{"formula": "GaAl4Sb5", "sg": "Imm2", "xc": "PBEsol", "hole mass (harmonic mean over directions) [m_e]": 0.145}
{"formula": "Be₆TeS₅", "sg": "Cm, monoclinic", "xc": "PBEsol", "remark": "doubtful", "hole mass (harmonic mean over directions) [m_e]": 0.435}
{"formula": "SrPbZrTiO6", "sg": "Pm", "xc": "r2SCAN", "remark": "doubtful", "hole mass (harmonic mean over directions) [m_e]": 1.721}
{"formula": "ordered In₀.₅Ga₀.₅ScO₃", "sg": "R3, rhombohedral", "xc": "PBE", "hole mass (harmonic mean over directions) [m_e]": 1.814}
{"formula": "ordered GaAl₀.₇₅In₀.₂₅O₃", "sg": "R3, rhombohedral", "xc": "PBEsol", "remark": "doubtful", "hole mass (harmonic mean over directions) [m_e]": 2.977}
{"formula": "BiZnBa₂Sb", "sg": "Ima2, orthorhombic", "xc": "LDA (VWN)", "remark": "doubtful: the gap is so narrow that the bands may be inverted", "hole mass (harmonic mean over directions) [m_e]": 0.191}
{"formula": "MgSiO₃", "sg": "C2/m, monoclinic", "xc": "revPBE+D3(BJ)", "remark": "doubtful", "hole mass (harmonic mean over directions) [m_e]": 7.811}
{"formula": "ordered HfSi₀.₅Ge₀.₅O₄", "sg": "P-1, triclinic", "xc": "PBE", "hole mass (harmonic mean over directions) [m_e]": 1.971}
{"formula": "Bi₂Sb₄Se₆Te₃", "sg": "C2/m, monoclinic", "xc": "PBE+D3(BJ)", "hole mass (harmonic mean over directions) [m_e]": 0.118}
{"formula": "Y₂CaSe₄", "sg": "P2/m, monoclinic", "xc": "PBEsol", "hole mass (harmonic mean over directions) [m_e]": 0.511, "shear modulus (Hill average) [GPa]": 29.66, "Young's modulus (Hill average) [GPa]": 72.81, "highest zone-centre vibration of the computed cell [cm⁻¹]": 232.3, "Poisson's ratio (Hill average)": 0.227, "longitudinal speed of sound in a polycrystal [km/s]": 4.266}
{"formula": "In₂AgRbBr₈", "sg": "P-1, triclinic", "xc": "PBEsol", "remark": "doubtful", "hole mass (harmonic mean over directions) [m_e]": 1.533}
{"formula": "ordered Sn₀.₅Ge₀.₅Se", "sg": "Pmc2₁, orthorhombic", "case": "two-dimensional structure, 3-layer slab", "xc": "SCAN", "hole mass (harmonic mean over directions) [m_e]": 0.256}